Calculated properties

PET-OMat-S (machine-learned potential) gives rhombohedral La$_{2}$TeTi (R$\bar{3}$m, No. 166) (remark: not the ground state) an elastic tensor component C$_{44}$ of 16.96 GPa, a Poisson's ratio from the Hill-averaged bulk and shear moduli of 0.360, an isotropic aggregate V$_{P}$ of 3.147 km s⁻¹, a polycrystalline shear wave velocity of 1.470 km s⁻¹ and a θ$_{D}$^el of 154.3 K.
MACE-MPA-0 (machine-learned potential) predicts that tetragonal CrNi$_{4}$ (I4/m, No. 87) has an elastic tensor component C$_{44}$ of 138.9 GPa, a Poisson's ratio from the Hill-averaged bulk and shear moduli of 0.290, an isotropic aggregate V$_{P}$ of 6.269 km s⁻¹, a polycrystalline shear wave velocity of 3.410 km s⁻¹ and a θ$_{D}$^el of 508.0 K.
MACE-MPA-0 (machine-learned potential) predicts that rhombohedral InO$_{6}$ScZn$_{3}$ (R3m, No. 160) has an elastic tensor component C$_{44}$ of 42.01 GPa, a Poisson's ratio from the Hill-averaged bulk and shear moduli of 0.340, an isotropic aggregate V$_{P}$ of 6.014 km s⁻¹, a polycrystalline shear wave velocity of 2.959 km s⁻¹ and a θ$_{D}$^el of 421.6 K.
DFT-PBEsol gives rhombohedral ordered Rb$_{1.5}$Na$_{1.5}$As (R$\bar{3}$m, No. 166) an elastic tensor component C$_{44}$ of 7.03 GPa, a highest Gamma-point phonon wavenumber of the calculated cell of 272.2 cm⁻¹, a Poisson's ratio from the Hill-averaged bulk and shear moduli of 0.318, an isotropic aggregate V$_{P}$ of 2.669 km s⁻¹, a polycrystalline shear wave velocity of 1.377 km s⁻¹ and a θ$_{D}$^el of 138.5 K.
PET-OMAD-S (machine-learned potential) predicts that Li4BaN2 (I41/amd) has an elastic tensor component C$_{44}$ of 13.88 GPa, a Poisson's ratio from the Hill-averaged bulk and shear moduli of 0.305, an isotropic aggregate V$_{P}$ of 5.120 km s⁻¹, a polycrystalline shear wave velocity of 2.714 km s⁻¹ and a θ$_{D}$^el of 369.4 K.
MACE-MPA-0 (machine-learned potential) gives tetragonal HfO$_{8}$SnZr$_{2}$ (P$\bar{4}$2m, No. 111) an elastic tensor component C$_{44}$ of 21.39 GPa, a Poisson's ratio from the Hill-averaged bulk and shear moduli of 0.410, an isotropic aggregate V$_{P}$ of 6.161 km s⁻¹, a polycrystalline shear wave velocity of 2.410 km s⁻¹ and a θ$_{D}$^el of 359.7 K.
MACE-MPA-0 (machine-learned potential) predicts that Nb3Zn2In (P4/mmm) has an elastic tensor component C$_{44}$ of 103.6 GPa, a Poisson's ratio from the Hill-averaged bulk and shear moduli of 0.324, an isotropic aggregate V$_{P}$ of 5.250 km s⁻¹, a polycrystalline shear wave velocity of 2.681 km s⁻¹ and a θ$_{D}$^el of 346.1 K.
Stillinger-Weber (force field) predicts that tetragonal ordered Cd$_{0.4}$Hg$_{0.6}$Te (I$\bar{4}$m2, No. 119) has an elastic tensor component C$_{44}$ of 19.73 GPa, a Poisson's ratio from the Hill-averaged bulk and shear moduli of 0.328, an isotropic aggregate V$_{P}$ of 2.993 km s⁻¹, a polycrystalline shear wave velocity of 1.515 km s⁻¹ and a θ$_{D}$^el of 156.4 K.
DFT-r2SCAN gives orthorhombic Bi$_{2}$O$_{2}$Te (bismuth oxytelluride) (Fmmm, No. 69) an elastic tensor component C$_{44}$ of 23.20 GPa, a highest Gamma-point phonon wavenumber of the calculated cell of 440.3 cm⁻¹, a Poisson's ratio from the Hill-averaged bulk and shear moduli of 0.309, an isotropic aggregate V$_{P}$ of 3.666 km s⁻¹, a polycrystalline shear wave velocity of 1.929 km s⁻¹ and a θ$_{D}$^el of 235.0 K.
PET-OMAD-S+D3(BJ) (machine-learned potential) gives Mg2SeCl2 (P-3m1) an elastic tensor component C$_{44}$ of 13.26 GPa and a Poisson's ratio from the Hill-averaged bulk and shear moduli of 0.249.
DFT-PBEsol gives rhombohedral ordered Cd$_{0.75}$Mg$_{0.25}$S$_{0.5}$Te$_{0.5}$ (R3m, No. 160) an elastic tensor component C$_{44}$ of 12.22 GPa, a Poisson's ratio from the Hill-averaged bulk and shear moduli of 0.360, an isotropic aggregate V$_{P}$ of 3.687 km s⁻¹, a polycrystalline shear wave velocity of 1.725 km s⁻¹ and a θ$_{D}$^el of 188.6 K.
PET-OMAD-S (machine-learned potential) gives tetragonal B$_{2}$NP (P$\bar{4}$m2, No. 115) an elastic tensor component C$_{44}$ of 232.8 GPa, a Poisson's ratio from the Hill-averaged bulk and shear moduli of 0.172, an empirical Vickers hardness estimate of 29.71 GPa, an isotropic aggregate V$_{P}$ of 12.38 km s⁻¹, a polycrystalline shear wave velocity of 7.790 km s⁻¹ and a θ$_{D}$^el of 1250 K.
DFT-PBEsol gives Hg5Zn2Se7 (I-4m2) an elastic tensor component C$_{44}$ of 25.11 GPa, a Poisson's ratio from the Hill-averaged bulk and shear moduli of 0.359, an isotropic aggregate V$_{P}$ of 3.227 km s⁻¹, a polycrystalline shear wave velocity of 1.513 km s⁻¹ and a θ$_{D}$^el of 169.3 K.
SevenNet-l3i5 (machine-learned potential) gives IrLiSe₂ (#164) an elastic tensor component C$_{44}$ of 9.69 GPa, a Poisson's ratio from the Hill-averaged bulk and shear moduli of 0.339, an isotropic aggregate V$_{P}$ of 3.080 km s⁻¹, a polycrystalline shear wave velocity of 1.520 km s⁻¹ and a θ$_{D}$^el of 190.0 K.
DFT-PBEsol gives Cd3Hg3S4Se2 (P3m1) an elastic tensor component C$_{44}$ of 13.40 GPa, a Poisson's ratio from the Hill-averaged bulk and shear moduli of 0.376, an isotropic aggregate V$_{P}$ of 3.459 km s⁻¹, a polycrystalline shear wave velocity of 1.543 km s⁻¹ and a θ$_{D}$^el of 174.6 K.
SevenNet-0 (machine-learned potential) gives LiCdBiF6 (P3) an elastic tensor component C$_{44}$ of 34.00 GPa, a Poisson's ratio from the Hill-averaged bulk and shear moduli of 0.324, an isotropic aggregate V$_{P}$ of 3.878 km s⁻¹, a polycrystalline shear wave velocity of 1.977 km s⁻¹ and a θ$_{D}$^el of 284.4 K.